Computed values

## Ag₃Mg₄NaSb₄ [No. 215]
r2SCAN+rVV10 results
mass density: 5.64 g/cm^3
E_hull (compound itself excluded from the hull): 67 meV atom⁻¹
atomization energy per atom: 2.72 eV atom⁻¹

## Ti3GaO [Cmcm]
r2SCAN results
mass density: 5.67 g/cm^3
E_hull (compound itself excluded from the hull): -21 meV atom⁻¹
atomization energy per atom: 5.40 eV atom⁻¹
Fermi-level density of states: 0.65 per eV per atom

## N₂O [No. 62]
rev-vdW-DF2 results
mass density: 1.52 g/cm^3
E_hull (compound itself excluded from the hull): 190 meV atom⁻¹
lab value: N2O (solid, Pa-3): density = 1.605 g/cm³ (78 K)

## SbP [Fm-3m]
r2SCAN results
mass density: 5.76 g/cm^3
E_hull (compound itself excluded from the hull): 162 meV atom⁻¹
Fermi-level density of states: 0.31 per eV per atom